Computed values

Within r²SCAN, an In atom (with a share of the trapped electrons; neighbours O at 2.14, 2.19, 2.24 and 2.25 Å; nearest metal In at 2.91 Å; 2.26 Å from the defect) at an O vacancy holding one H (charge -1; as H on metal; the missing O was bonded to 2 In and 2 Zn; nearest metals Zn at 1.7 Å, Zn at 2.0 Å, In at 2.3 Å, In at 2.4 Å and Ga at 3.5 Å) in amorphous mixed oxide of indium, gallium and zinc in the atomic proportions 5:1:3 (remark: a learned potential made the glass; it may ionize in a larger cell; metals trap two of the electrons, and in HSE06 such forms are almost never as stable as charge +1) is found to have a gain ΔN<sub>s</sub> in sphere-integrated s-state occupation, referenced to the same atom in the defect-free system of 0.11.
A Zn atom (with a share of the trapped electrons; neighbours O at 1.91, 1.98 and 2.33 Å; nearest metal Ga at 2.50 Å; 1.72 Å from the defect) at an O vacancy (charge 0; the missing O was bonded to 1 In, 1 Ga and 2 Zn; nearest metals Ga at 1.5 Å, Zn at 1.7 Å, Zn at 2.1 Å, In at 2.4 Å and Zn at 3.4 Å) in amorphous In-Ga-Zn oxide (In:Ga:Zn = 4:2:3) was studied in r²SCAN (remark: a learned potential made the glass), where its gain ΔN<sub>s</sub> in sphere-integrated s-state occupation, referenced to the same atom in the defect-free system equals 0.05.